Calculated properties

the gas-phase abstraction Ta(CH3)3Cl2 + SiH3 → Ta(CH3)3Cl + SiH3Cl by ωB97X-D3(BJ) => reacting Ta-Cl bond length in reactant 1 2.33 Å, MBO(Ta–Cl) for the reacting bond in the first reactant 1.11, Hirshfeld atomic charge on tantalum in reactant 1 0.68 e